Relaxed structures from a DFT study of these cases:
- a layer of atomic N on the Cu(111) surface; 5.9 N atoms/nm²
- subsurface interstitial N under the Cu(111) surface
- inward diffusion of N at the Cu(111) surface
- the transition state for diffusion of N into the Cu(111) surface

They can include metastable forms, forms that only their symmetry keeps from distorting, and reference structures, such as a clean host or a free molecule. Many lattices were held, and may come from another functional. Learned potentials proposed many of the starting structures, and made any amorphous part.

A slab (54 Cu and 3 N atoms), relaxed in rev-vdW-DF2 with the first 18 atoms held:
57
Lattice="7.6515 0 0 -3.8258 6.6264 0 0 0 23.9" pbc="T T F"
Cu 0 0 5.5
Cu 2.55 0 5.5
Cu 5.101 0 5.5
Cu -1.275 2.209 5.5
Cu 1.275 2.209 5.5
Cu 3.826 2.209 5.5
Cu -2.55 4.418 5.5
Cu 0 4.418 5.5
Cu 2.55 4.418 5.5
Cu 0 1.472 7.583
Cu 2.551 1.472 7.583
Cu 5.101 1.472 7.583
Cu -1.275 3.681 7.583
Cu 1.275 3.681 7.583
Cu 3.826 3.681 7.583
Cu -2.551 5.89 7.583
Cu 0 5.89 7.583
Cu 2.55 5.89 7.583
Cu 1.281 0.739 9.665
Cu 3.826 0.729 9.664
Cu 6.37 0.739 9.665
Cu 0 2.938 9.665
Cu 2.544 2.948 9.664
Cu 5.107 2.948 9.664
Cu 3.826 5.146 9.665
Cu -1.281 5.157 9.665
Cu 1.281 5.157 9.665
Cu 3.825 2.207 11.737
Cu -0.001 4.416 11.738
Cu 3.825 6.625 11.738
Cu 1.275 2.208 11.762
Cu 6.375 2.208 11.762
Cu 2.55 4.416 11.762
Cu 5.101 4.416 11.762
Cu -1.275 6.625 11.762
Cu 1.274 6.625 11.762
Cu -0.001 1.472 13.836
Cu 2.55 1.47 13.835
Cu 5.1 1.47 13.836
Cu -1.277 3.679 13.836
Cu 1.274 3.679 13.836
Cu 3.825 3.679 13.835
Cu -2.55 5.887 13.836
Cu -0.001 5.888 13.836
Cu 2.548 5.887 13.836
Cu 3.825 0.67 15.945
Cu 1.329 0.765 15.946
Cu 6.321 0.764 15.945
Cu -0.001 2.878 15.946
Cu 2.494 2.974 15.945
Cu 5.155 2.974 15.947
Cu 3.824 5.087 15.945
Cu -1.332 5.182 15.947
Cu 1.329 5.182 15.947
N 3.824 2.205 16.938
N -0.001 4.414 16.939
N 3.825 6.623 16.938

A slab (54 Cu and 3 N atoms), relaxed in rev-vdW-DF2 with the first 18 atoms held:
57
Lattice="7.6515 0 0 -3.8258 6.6264 0 0 0 23.9" pbc="T T F"
Cu 0 0 5.5
Cu 2.55 0 5.5
Cu 5.101 0 5.5
Cu -1.275 2.209 5.5
Cu 1.275 2.209 5.5
Cu 3.826 2.209 5.5
Cu -2.55 4.418 5.5
Cu 0 4.418 5.5
Cu 2.55 4.418 5.5
Cu 0 1.472 7.583
Cu 2.551 1.472 7.583
Cu 5.101 1.472 7.583
Cu -1.275 3.681 7.583
Cu 1.275 3.681 7.583
Cu 3.826 3.681 7.583
Cu -2.551 5.89 7.583
Cu 0 5.89 7.583
Cu 2.55 5.89 7.583
Cu 1.276 0.742 9.665
Cu 3.82 0.733 9.665
Cu 6.38 0.734 9.665
Cu -0.005 2.942 9.665
Cu 2.555 2.942 9.665
Cu 5.101 2.951 9.665
Cu -1.269 5.15 9.665
Cu 1.275 5.159 9.665
Cu 3.821 5.15 9.665
Cu 5.1 0.001 11.755
Cu 1.276 2.21 11.755
Cu 3.827 2.207 11.754
Cu 6.375 2.208 11.755
Cu -2.55 4.418 11.755
Cu 0.002 4.416 11.755
Cu 2.549 4.416 11.755
Cu -3.825 6.625 11.754
Cu -1.275 6.625 11.755
Cu 0 1.472 13.834
Cu 2.552 1.472 13.834
Cu 5.101 1.472 13.839
Cu -1.275 3.68 13.835
Cu 1.275 3.68 13.841
Cu 3.826 3.679 13.833
Cu -2.549 5.889 13.839
Cu 0.001 5.889 13.835
Cu 2.55 5.888 13.834
Cu 3.772 0.703 15.966
Cu 6.432 0.701 15.965
Cu 1.276 0.799 15.966
Cu -0.056 2.911 15.967
Cu 2.608 2.911 15.966
Cu 5.101 3.006 15.965
Cu -1.22 5.121 15.967
Cu 3.772 5.121 15.963
Cu 1.276 5.215 15.968
N 5.103 1.47 16.961
N 1.276 3.677 16.961
N -2.551 5.889 16.96

A slab (54 Cu and 3 N atoms), relaxed in rev-vdW-DF2 with the first 18 atoms held:
57
Lattice="7.6515 0 0 -3.8258 6.6264 0 0 0 23.9" pbc="T T F"
Cu 0 0 5.5
Cu 2.55 0 5.5
Cu 5.101 0 5.5
Cu -1.275 2.209 5.5
Cu 1.275 2.209 5.5
Cu 3.826 2.209 5.5
Cu -2.55 4.418 5.5
Cu 0 4.418 5.5
Cu 2.55 4.418 5.5
Cu 0 1.472 7.583
Cu 2.551 1.472 7.583
Cu 5.101 1.472 7.583
Cu -1.275 3.681 7.583
Cu 1.275 3.681 7.583
Cu 3.826 3.681 7.583
Cu -2.551 5.89 7.583
Cu 0 5.89 7.583
Cu 2.55 5.89 7.583
Cu 1.277 0.737 9.663
Cu 3.835 0.731 9.666
Cu 6.378 0.736 9.675
Cu 0.001 2.946 9.663
Cu 5.099 2.944 9.659
Cu 2.55 2.956 9.666
Cu -1.274 5.154 9.664
Cu 1.281 5.157 9.669
Cu 3.826 5.156 9.675
Cu -1.283 2.22 11.742
Cu 1.278 2.217 11.737
Cu 3.807 2.198 11.741
Cu -2.544 4.406 11.742
Cu -1.268 6.625 11.738
Cu 0.003 0.002 11.775
Cu 0.005 4.421 11.753
Cu 2.552 4.448 11.783
Cu 1.301 6.613 11.783
Cu 2.476 1.43 13.838
Cu -0.031 1.527 13.79
Cu 5.07 1.485 13.79
Cu 3.821 3.649 13.79
Cu 1.307 3.711 13.829
Cu -2.52 5.837 13.79
Cu 0.041 5.903 13.829
Cu -1.286 3.676 13.854
Cu 2.6 5.919 14.037
Cu 0.174 2.951 15.836
Cu -1.184 5.303 15.836
Cu 0.938 0.543 15.863
Cu 3.68 0.784 15.935
Cu 2.518 2.795 15.936
N 3.034 6.17 16.001
Cu 5.998 1.237 16.106
Cu 4.069 4.576 16.106
Cu 1.403 5.228 16.403
N 4.416 2.55 16.528
N -0.108 4.356 17.101
Cu -1.737 3.416 17.258

A slab (54 Cu and 3 N atoms), relaxed in rev-vdW-DF2 with the first 18 atoms held:
57
Lattice="7.6515 0 0 -3.8258 6.6264 0 0 0 23.9" pbc="T T F"
Cu 0 0 5.5
Cu 2.55 0 5.5
Cu 5.101 0 5.5
Cu -1.275 2.209 5.5
Cu 1.275 2.209 5.5
Cu 3.826 2.209 5.5
Cu -2.55 4.418 5.5
Cu 0 4.418 5.5
Cu 2.55 4.418 5.5
Cu 0 1.472 7.583
Cu 2.551 1.472 7.583
Cu 5.101 1.472 7.583
Cu -1.275 3.681 7.583
Cu 1.275 3.681 7.583
Cu 3.826 3.681 7.583
Cu -2.551 5.89 7.583
Cu 0 5.89 7.583
Cu 2.55 5.89 7.583
Cu 1.278 0.738 9.674
Cu 3.826 0.734 9.661
Cu 6.374 0.738 9.671
Cu 0 2.94 9.666
Cu 2.549 2.946 9.661
Cu 5.104 2.947 9.67
Cu -1.279 5.156 9.666
Cu 1.28 5.157 9.665
Cu 3.826 5.151 9.671
Cu 3.819 2.205 11.74
Cu 0 4.418 11.741
Cu 2.546 4.415 11.748
Cu 1.271 6.624 11.748
Cu 0.002 0.001 11.76
Cu -1.267 2.209 11.757
Cu 1.276 2.211 11.759
Cu -2.546 4.425 11.757
Cu -1.273 6.626 11.759
Cu 5.104 1.472 13.805
Cu -1.271 3.684 13.831
Cu 1.268 3.688 13.847
Cu 3.827 3.684 13.806
Cu 0.002 5.88 13.847
Cu 2.534 5.881 13.829
Cu 0.021 1.48 13.869
Cu 2.534 1.463 13.859
Cu -2.534 5.905 13.869
Cu 6.369 0.734 15.847
Cu 3.82 5.148 15.847
Cu 3.849 0.755 15.86
Cu 5.076 2.931 15.864
Cu 2.579 2.956 15.86
Cu 1.276 0.736 16.024
Cu -0.018 2.898 15.956
Cu -1.325 5.162 15.956
Cu 1.343 5.193 16.005
N 0.002 4.419 17
N 1.321 0.762 18.049
N 1.343 0.774 19.167

A slab (54 Cu and 3 N atoms), relaxed in rev-vdW-DF2 with the first 18 atoms held:
57
Lattice="7.6515 0 0 -3.8258 6.6264 0 0 0 23.9" pbc="T T F"
Cu 0 0 5.5
Cu 2.55 0 5.5
Cu 5.101 0 5.5
Cu -1.275 2.209 5.5
Cu 1.275 2.209 5.5
Cu 3.826 2.209 5.5
Cu -2.55 4.418 5.5
Cu 0 4.418 5.5
Cu 2.55 4.418 5.5
Cu 0 1.472 7.583
Cu 2.551 1.472 7.583
Cu 5.101 1.472 7.583
Cu -1.275 3.681 7.583
Cu 1.275 3.681 7.583
Cu 3.826 3.681 7.583
Cu -2.551 5.89 7.583
Cu 0 5.89 7.583
Cu 2.55 5.89 7.583
Cu 1.278 0.737 9.667
Cu 3.823 0.728 9.664
Cu 6.369 0.741 9.668
Cu -0.005 2.943 9.668
Cu 2.547 2.947 9.658
Cu 5.107 2.951 9.664
Cu -1.282 5.158 9.663
Cu 1.274 5.159 9.668
Cu 3.826 5.151 9.667
Cu 1.274 2.211 11.743
Cu 3.838 2.201 11.73
Cu -0.003 4.419 11.744
Cu 2.548 4.417 11.743
Cu 5.1 0.01 11.775
Cu 7.648 0.002 11.757
Cu 6.367 2.204 11.775
Cu -2.547 4.422 11.76
Cu -1.278 6.621 11.76
Cu -0.015 1.491 13.841
Cu 2.57 1.47 13.788
Cu -1.287 3.694 13.841
Cu 1.273 3.683 13.813
Cu 3.838 3.666 13.788
Cu -0.017 5.894 13.841
Cu 2.527 5.894 13.841
Cu 5.119 1.462 13.934
Cu -2.54 5.884 13.859
Cu 1.313 0.916 15.827
Cu 2.533 2.955 15.833
Cu 3.689 5.032 15.826
Cu -0.034 2.994 15.915
Cu 1.216 5.158 15.915
Cu 3.841 0.628 16.021
Cu 5.202 2.985 16.021
Cu 6.467 0.684 16.092
N -0.276 4.577 16.84
N 3.803 2.221 16.93
Cu -1.829 5.473 16.89
N -3.497 6.437 16.955

A slab (54 Cu and 3 N atoms), relaxed in rev-vdW-DF2 with the first 18 atoms held:
57
Lattice="7.6515 0 0 -3.8258 6.6264 0 0 0 23.9" pbc="T T F"
Cu 0 0 5.5
Cu 2.55 0 5.5
Cu 5.101 0 5.5
Cu -1.275 2.209 5.5
Cu 1.275 2.209 5.5
Cu 3.826 2.209 5.5
Cu -2.55 4.418 5.5
Cu 0 4.418 5.5
Cu 2.55 4.418 5.5
Cu 0 1.472 7.583
Cu 2.551 1.472 7.583
Cu 5.101 1.472 7.583
Cu -1.275 3.681 7.583
Cu 1.275 3.681 7.583
Cu 3.826 3.681 7.583
Cu -2.551 5.89 7.583
Cu 0 5.89 7.583
Cu 2.55 5.89 7.583
Cu 1.277 0.738 9.672
Cu 3.822 0.732 9.659
Cu 6.373 0.738 9.663
Cu 0.002 2.941 9.659
Cu 2.548 2.941 9.671
Cu 5.1 2.948 9.667
Cu -1.282 5.158 9.674
Cu 1.274 5.151 9.665
Cu 3.827 5.154 9.665
Cu -1.264 2.215 11.738
Cu 3.836 2.197 11.747
Cu -0.013 4.41 11.742
Cu 2.557 4.409 11.741
Cu 1.271 6.614 11.736
Cu 0 0.015 11.755
Cu 2.548 0.008 11.759
Cu 1.273 2.21 11.775
Cu 5.092 4.425 11.77
Cu 5.115 1.404 13.78
Cu 3.811 3.644 13.842
Cu -1.308 3.701 13.85
Cu 1.266 3.725 13.832
Cu -2.557 5.938 13.847
Cu -0.012 5.9 13.814
Cu 2.572 5.862 13.809
Cu 0.061 1.515 13.897
Cu 2.571 1.488 13.855
N 6.247 2.226 15.234
Cu -1.355 5.183 15.84
Cu 2.378 3.106 15.946
Cu 3.897 5.05 15.86
Cu 1.367 5.254 15.897
Cu 6.66 0.543 15.989
Cu 1.486 0.783 16.079
Cu 4.592 2.158 16.144
Cu -0.14 3.136 16.318
N 2.974 1.698 16.984
N 0.036 4.824 17.146
Cu 3.67 0.036 17.317

A slab (54 Cu and 3 N atoms), relaxed in rev-vdW-DF2 with the first 18 atoms held:
57
Lattice="7.6515 0 0 -3.8258 6.6264 0 0 0 23.9" pbc="T T F"
Cu 0 0 5.5
Cu 2.55 0 5.5
Cu 5.101 0 5.5
Cu -1.275 2.209 5.5
Cu 1.275 2.209 5.5
Cu 3.826 2.209 5.5
Cu -2.55 4.418 5.5
Cu 0 4.418 5.5
Cu 2.55 4.418 5.5
Cu 0 1.472 7.583
Cu 2.551 1.472 7.583
Cu 5.101 1.472 7.583
Cu -1.275 3.681 7.583
Cu 1.275 3.681 7.583
Cu 3.826 3.681 7.583
Cu -2.551 5.89 7.583
Cu 0 5.89 7.583
Cu 2.55 5.89 7.583
Cu 1.274 0.736 9.662
Cu 3.825 0.734 9.663
Cu 6.375 0.741 9.671
Cu -0.003 2.943 9.673
Cu 2.548 2.941 9.657
Cu 5.105 2.948 9.669
Cu -1.277 5.152 9.668
Cu 1.272 5.154 9.666
Cu 3.828 5.151 9.663
Cu 5.1 0.002 11.75
Cu 1.272 2.204 11.747
Cu 3.834 2.206 11.74
Cu 2.548 4.406 11.722
Cu -1.278 6.621 11.748
Cu 6.37 2.213 11.771
Cu -2.548 4.422 11.77
Cu -0.006 4.417 11.764
Cu 3.828 6.618 11.752
Cu -0.001 1.466 13.819
Cu 2.552 1.465 13.814
Cu 1.237 3.634 13.825
Cu 3.868 3.639 13.818
Cu -0.03 5.914 13.849
Cu 2.543 5.893 13.79
Cu 5.094 1.472 13.862
Cu -1.301 3.692 13.88
Cu -2.506 5.91 13.882
N 2.575 4.296 15.111
Cu 6.39 0.739 15.843
Cu -0.203 2.822 15.907
Cu 4.001 5.271 15.943
Cu 1.206 5.397 15.896
Cu 1.304 0.815 15.962
Cu 3.753 0.801 15.968
Cu 5.004 2.964 16.088
Cu -1.22 5.149 16.206
Cu 1.971 3.275 16.907
N 3.495 2.299 16.971
N 0.253 4.21 17.048

A slab (54 Cu and 3 N atoms), relaxed in rev-vdW-DF2 with the first 18 atoms held:
57
Lattice="7.6515 0 0 -3.8258 6.6264 0 0 0 23.9" pbc="T T F"
Cu 0 0 5.5
Cu 2.55 0 5.5
Cu 5.101 0 5.5
Cu -1.275 2.209 5.5
Cu 1.275 2.209 5.5
Cu 3.826 2.209 5.5
Cu -2.55 4.418 5.5
Cu 0 4.418 5.5
Cu 2.55 4.418 5.5
Cu 0 1.472 7.583
Cu 2.551 1.472 7.583
Cu 5.101 1.472 7.583
Cu -1.275 3.681 7.583
Cu 1.275 3.681 7.583
Cu 3.826 3.681 7.583
Cu -2.551 5.89 7.583
Cu 0 5.89 7.583
Cu 2.55 5.89 7.583
Cu 1.276 0.737 9.667
Cu 3.823 0.732 9.66
Cu 6.374 0.742 9.668
Cu 0 2.939 9.665
Cu 2.546 2.945 9.66
Cu 5.112 2.952 9.678
Cu 3.829 5.149 9.668
Cu -1.281 5.157 9.665
Cu 1.277 5.155 9.658
Cu 3.829 2.21 11.735
Cu -0.014 4.41 11.734
Cu 2.544 4.409 11.735
Cu 1.265 6.625 11.735
Cu 3.814 6.619 11.746
Cu 2.542 0.004 11.758
Cu -1.263 2.212 11.783
Cu 1.274 2.199 11.758
Cu -2.542 4.426 11.783
Cu 2.579 1.489 13.847
Cu 5.105 1.47 13.819
Cu 1.241 3.667 13.8
Cu 3.825 3.686 13.819
Cu 2.479 5.849 13.787
Cu -0.03 5.868 13.8
Cu 0.023 1.466 13.853
Cu -1.311 3.661 13.915
Cu -2.544 5.913 13.852
N 0.521 0.299 15.535
Cu 3.979 0.601 15.863
Cu 6.351 0.724 15.878
Cu 2.509 3.145 15.862
Cu 1.256 5.143 15.879
Cu 3.802 5.137 15.878
Cu -0.067 2.86 16.014
Cu -1.384 5.14 16.014
Cu 4.98 2.875 16.118
Cu 1.796 1.037 16.646
N 3.447 1.991 16.99
N -0.016 4.41 17.002

A slab (54 Cu and 3 N atoms), relaxed in rev-vdW-DF2 with the first 18 atoms held:
57
Lattice="7.6515 0 0 -3.8258 6.6264 0 0 0 23.9" pbc="T T F"
Cu 0 0 5.5
Cu 2.55 0 5.5
Cu 5.101 0 5.5
Cu -1.275 2.209 5.5
Cu 1.275 2.209 5.5
Cu 3.826 2.209 5.5
Cu -2.55 4.418 5.5
Cu 0 4.418 5.5
Cu 2.55 4.418 5.5
Cu 0 1.472 7.583
Cu 2.551 1.472 7.583
Cu 5.101 1.472 7.583
Cu -1.275 3.681 7.583
Cu 1.275 3.681 7.583
Cu 3.826 3.681 7.583
Cu -2.551 5.89 7.583
Cu 0 5.89 7.583
Cu 2.55 5.89 7.583
Cu 1.275 0.732 9.674
Cu 3.82 0.736 9.661
Cu 6.374 0.732 9.664
Cu -0.002 2.938 9.65
Cu 2.55 2.94 9.664
Cu 5.095 2.949 9.67
Cu -1.282 5.159 9.663
Cu 1.275 5.154 9.658
Cu 3.828 5.151 9.673
Cu 5.093 0 11.743
Cu 1.328 2.174 11.748
Cu 6.316 2.161 11.733
Cu 2.569 4.422 11.746
Cu -0.001 4.472 11.71
Cu 3.828 2.208 11.759
Cu -2.547 4.435 11.791
Cu -3.814 6.605 11.786
Cu -1.278 6.621 11.774
N -0.041 2.969 12.946
Cu 3.821 3.696 13.839
Cu -0.004 5.851 13.841
Cu 2.544 5.869 13.821
Cu 2.606 1.447 13.879
Cu 5.078 1.444 13.89
Cu 0.035 1.381 14.026
Cu 1.411 3.669 13.975
Cu -2.511 5.901 13.969
Cu -1.414 3.68 14.121
Cu 6.321 0.607 15.908
Cu 1.279 5.171 15.873
Cu 3.816 5.177 15.897
Cu 3.812 0.506 15.951
Cu 1.34 0.843 16.119
Cu 4.56 2.826 16.069
Cu -0.466 2.738 16.209
Cu -1.369 5.038 16.233
N 2.953 1.901 16.751
Cu 1.749 3.2 17.079
N 0.183 4.28 17.099

A slab (54 Cu and 3 N atoms), relaxed in rev-vdW-DF2 with the first 18 atoms held:
57
Lattice="7.6515 0 0 -3.8258 6.6264 0 0 0 23.9" pbc="T T F"
Cu 0 0 5.5
Cu 2.55 0 5.5
Cu 5.101 0 5.5
Cu -1.275 2.209 5.5
Cu 1.275 2.209 5.5
Cu 3.826 2.209 5.5
Cu -2.55 4.418 5.5
Cu 0 4.418 5.5
Cu 2.55 4.418 5.5
Cu 0 1.472 7.583
Cu 2.551 1.472 7.583
Cu 5.101 1.472 7.583
Cu -1.275 3.681 7.583
Cu 1.275 3.681 7.583
Cu 3.826 3.681 7.583
Cu -2.551 5.89 7.583
Cu 0 5.89 7.583
Cu 2.55 5.89 7.583
Cu 2.554 2.956 9.647
Cu 1.274 0.745 9.677
Cu 3.821 0.731 9.67
Cu 6.372 0.74 9.661
Cu 0.005 2.943 9.67
Cu 5.107 2.953 9.662
Cu -1.284 5.159 9.662
Cu 1.274 5.162 9.661
Cu 3.824 5.165 9.669
Cu -1.274 2.219 11.739
Cu 1.275 2.205 11.745
Cu 3.877 2.175 11.713
Cu -0.032 4.431 11.737
Cu 2.539 4.498 11.747
Cu -0.01 0.019 11.78
Cu 5.08 4.445 11.767
Cu -1.301 6.601 11.774
Cu 1.276 6.623 11.765
N 2.755 3.053 13.037
Cu 5.086 1.442 13.848
Cu -0.065 1.501 13.822
Cu -1.383 3.709 13.805
Cu 2.492 1.337 13.945
Cu 1.165 3.743 13.896
Cu -2.642 5.858 13.931
Cu -0.032 5.89 13.857
Cu 2.519 5.901 13.967
Cu 3.783 3.524 14.579
Cu -0.14 3.026 15.775
Cu 6.335 0.903 15.913
Cu 1.156 0.996 15.971
Cu -1.226 5.75 16.008
Cu 3.834 1.446 16.121
Cu 1.156 5.559 16.125
Cu 3.773 5.377 16.218
N 3.906 3.382 16.547
Cu 2.029 3.384 16.808
N -0.145 4.415 17.019
Cu -1.995 3.722 17.1

A slab (54 Cu and 3 N atoms), relaxed in rev-vdW-DF2 with the first 18 atoms held:
57
Lattice="7.6515 0 0 -3.8258 6.6264 0 0 0 23.9" pbc="T T F"
Cu 0 0 5.5
Cu 2.55 0 5.5
Cu 5.101 0 5.5
Cu -1.275 2.209 5.5
Cu 1.275 2.209 5.5
Cu 3.826 2.209 5.5
Cu -2.55 4.418 5.5
Cu 0 4.418 5.5
Cu 2.55 4.418 5.5
Cu 0 1.472 7.583
Cu 2.551 1.472 7.583
Cu 5.101 1.472 7.583
Cu -1.275 3.681 7.583
Cu 1.275 3.681 7.583
Cu 3.826 3.681 7.583
Cu -2.551 5.89 7.583
Cu 0 5.89 7.583
Cu 2.55 5.89 7.583
Cu 1.272 0.733 9.677
Cu 3.827 0.735 9.675
Cu 6.382 0.731 9.682
Cu 2.551 2.944 9.655
Cu 5.105 2.94 9.655
Cu -0.001 2.952 9.653
Cu -1.275 5.163 9.659
Cu 1.276 5.162 9.664
Cu 3.831 5.157 9.656
Cu -1.272 2.212 11.743
Cu 1.272 2.222 11.726
Cu -2.491 4.384 11.721
Cu -0.007 4.449 11.738
Cu 2.512 4.399 11.717
Cu 0.011 0.024 11.788
Cu 2.555 0.012 11.785
Cu 5.088 0.021 11.787
Cu 3.829 2.201 11.761
N 3.861 4.983 13.026
Cu 2.514 1.536 13.808
Cu 0.018 1.59 13.822
Cu 1.242 3.789 13.796
Cu 5.105 1.556 13.86
Cu -1.28 3.756 13.87
Cu -0.02 6.013 13.919
Cu 2.508 6.011 13.964
Cu -2.5 5.957 14.124
Cu 3.694 3.664 14.431
Cu 0.086 3.066 15.823
Cu 6.495 0.96 15.901
Cu 1.298 0.907 15.984
Cu 3.777 1.272 15.992
Cu 1.259 5.707 16.025
Cu -1.154 5.461 16.238
N 3.621 3.184 16.344
Cu 5.459 3.192 16.27
Cu 3.874 5.329 16.285
Cu 2 3.642 17.064
N 0.277 4.466 17.074

A slab (54 Cu and 3 N atoms), relaxed in rev-vdW-DF2 with the first 18 atoms held:
57
Lattice="7.6515 0 0 -3.8258 6.6264 0 0 0 23.9" pbc="T T F"
Cu 0 0 5.5
Cu 2.55 0 5.5
Cu 5.101 0 5.5
Cu -1.275 2.209 5.5
Cu 1.275 2.209 5.5
Cu 3.826 2.209 5.5
Cu -2.55 4.418 5.5
Cu 0 4.418 5.5
Cu 2.55 4.418 5.5
Cu 0 1.472 7.583
Cu 2.551 1.472 7.583
Cu 5.101 1.472 7.583
Cu -1.275 3.681 7.583
Cu 1.275 3.681 7.583
Cu 3.826 3.681 7.583
Cu -2.551 5.89 7.583
Cu 0 5.89 7.583
Cu 2.55 5.89 7.583
Cu 1.278 0.739 9.663
Cu 3.828 0.735 9.667
Cu 6.376 0.735 9.665
Cu -0.002 2.947 9.665
Cu 5.098 2.949 9.672
Cu 2.548 2.95 9.659
Cu -1.28 5.155 9.659
Cu 1.282 5.158 9.673
Cu 3.827 5.152 9.672
Cu 1.267 2.218 11.736
Cu 3.81 2.206 11.747
Cu 6.366 2.207 11.741
Cu -0.001 4.433 11.741
Cu -1.276 6.614 11.739
Cu 5.112 0.004 11.771
Cu -2.548 4.419 11.776
Cu 2.559 4.416 11.758
Cu -3.812 6.62 11.755
Cu -0.035 1.469 13.81
Cu 2.484 1.496 13.782
Cu 5.077 1.505 13.843
Cu -1.232 3.668 13.832
Cu 1.29 3.688 13.812
Cu 2.598 5.873 13.847
Cu 3.828 3.657 13.858
Cu -2.543 5.817 13.897
Cu 0.034 5.909 13.852
N 2.631 0.105 15.235
Cu 1.347 5.204 15.838
Cu 6.25 0.727 15.862
Cu 0.045 2.817 15.897
Cu 5.329 3.015 15.947
Cu 0.965 0.586 15.989
Cu 3.399 1.572 16.146
Cu 3.764 4.948 16.082
Cu -1.032 5.185 16.322
N 3.812 3.203 16.987
N 0.338 4.184 17.146
Cu 2.025 3.432 17.322

A slab (54 Cu and 3 N atoms), relaxed in rev-vdW-DF2 with the first 18 atoms held:
57
Lattice="7.6515 0 0 -3.8258 6.6264 0 0 0 23.9" pbc="T T F"
Cu 0 0 5.5
Cu 2.55 0 5.5
Cu 5.101 0 5.5
Cu -1.275 2.209 5.5
Cu 1.275 2.209 5.5
Cu 3.826 2.209 5.5
Cu -2.55 4.418 5.5
Cu 0 4.418 5.5
Cu 2.55 4.418 5.5
Cu 0 1.472 7.583
Cu 2.551 1.472 7.583
Cu 5.101 1.472 7.583
Cu -1.275 3.681 7.583
Cu 1.275 3.681 7.583
Cu 3.826 3.681 7.583
Cu -2.551 5.89 7.583
Cu 0 5.89 7.583
Cu 2.55 5.89 7.583
Cu 1.282 0.742 9.663
Cu 3.82 0.742 9.66
Cu 6.379 0.739 9.66
Cu -0.001 2.938 9.663
Cu 2.541 2.951 9.662
Cu 5.103 2.955 9.676
Cu 1.271 5.149 9.661
Cu 3.828 5.147 9.676
Cu -1.286 5.155 9.676
Cu 0.031 0.001 11.736
Cu 5.098 0.003 11.702
Cu 3.807 2.242 11.738
Cu -0.021 4.393 11.739
Cu 2.547 0.002 11.762
Cu -1.279 2.215 11.759
Cu 1.274 2.214 11.762
Cu -2.552 4.42 11.827
Cu 2.549 4.419 11.762
Cu 5.037 1.501 13.738
Cu 0.01 5.825 13.741
Cu 2.604 5.938 13.738
Cu 0.029 1.483 13.825
Cu 2.528 1.498 13.832
Cu 1.264 3.653 13.835
Cu -1.315 3.612 13.957
Cu 3.779 3.753 13.96
Cu -2.469 5.897 13.957
Cu 3.845 0.568 15.702
Cu 6.22 0.822 15.702
Cu 1.424 5.266 15.704
Cu 4.777 2.957 16.065
Cu -1.11 4.875 16.062
Cu 3.996 5.444 16.066
Cu 1.758 0.85 16.731
Cu -0.143 2.484 16.741
Cu 2.223 3.313 16.724
N -0.048 0.551 16.879
N 3.387 1.9 16.88
N 0.5 4.197 16.876

A slab (54 Cu and 3 N atoms), relaxed in rev-vdW-DF2 with the first 18 atoms held:
57
Lattice="7.6515 0 0 -3.8258 6.6264 0 0 0 23.9" pbc="T T F"
Cu 0 0 5.5
Cu 2.55 0 5.5
Cu 5.101 0 5.5
Cu -1.275 2.209 5.5
Cu 1.275 2.209 5.5
Cu 3.826 2.209 5.5
Cu -2.55 4.418 5.5
Cu 0 4.418 5.5
Cu 2.55 4.418 5.5
Cu 0 1.472 7.583
Cu 2.551 1.472 7.583
Cu 5.101 1.472 7.583
Cu -1.275 3.681 7.583
Cu 1.275 3.681 7.583
Cu 3.826 3.681 7.583
Cu -2.551 5.89 7.583
Cu 0 5.89 7.583
Cu 2.55 5.89 7.583
Cu 1.284 0.739 9.663
Cu 3.826 0.726 9.663
Cu 6.372 0.742 9.675
Cu -0.004 2.936 9.676
Cu 2.553 2.938 9.661
Cu 5.111 2.943 9.676
Cu -1.282 5.157 9.663
Cu 1.27 5.153 9.661
Cu 3.83 5.155 9.66
Cu 0.019 0.027 11.737
Cu 3.847 2.178 11.739
Cu -0.031 4.412 11.738
Cu 2.553 4.415 11.703
Cu -1.273 2.206 11.827
Cu 1.277 2.206 11.762
Cu -2.546 4.413 11.76
Cu -1.271 6.624 11.762
Cu 1.278 6.625 11.762
Cu 3.821 3.614 13.739
Cu 1.227 3.723 13.741
Cu 2.621 5.915 13.738
Cu 2.564 1.442 13.832
Cu -2.523 5.911 13.827
Cu -0.026 5.894 13.832
Cu 5.142 1.398 13.961
Cu 0.049 1.542 13.956
Cu -1.352 3.683 13.957
Cu 2.418 3.05 15.703
Cu 3.823 4.981 15.703
Cu 1.448 5.231 15.703
Cu 6.716 0.745 16.064
Cu 4.95 2.663 16.065
Cu -0.158 3.232 16.063
Cu 3.982 0.273 16.727
Cu 1.618 1.104 16.74
Cu -1.744 5.269 16.737
N 3.341 1.988 16.882
N 0.062 4.965 16.876
N -3.372 6.316 16.879
